First-principles data

| Crystal | Space group | Case | Theory | Remark | Result |
|---|---|---|---|---|---|
| MnAs(0 0 1) slab | Pnma, No. 62 | slab thickness = 11.9 Å | GGA-PBEsol | doubtful | density of states N(E) averaged over approximately E_F ± 0.2 eV 0.660 states/eV per atom |
| Zr2Sn2S3Se5 | P1, No. 1 | bromine dopant on a selenium site (site 4 of 5), substituted fraction x = 1/10 | PET-MAD-S 1.6+D3(BJ) (machine-learned potential) | - | ΔE_sub -0.66 eV |
| Ga4Se3S | P3m1, No. 156 | neutral gallium vacancy (site 3 of 4), 32-atom host supercell | PBE+D3(BJ) | doubtful: the moment doesn't fit the electron count, so bands are partly filled on this k-mesh | total spin moment m_s of the cell 0.556 μ_B; max. atomic spin moment m_s 0.038 μ_B |
| Sc3AlInN5 | Imm2, No. 44 | - | r²SCAN | doubtful: it includes the strain energy of another functional's geometry | alloy formation enthalpy from the Immm parent compounds Sc3In2N5 and Sc3Al2N5 40.02 meV/atom |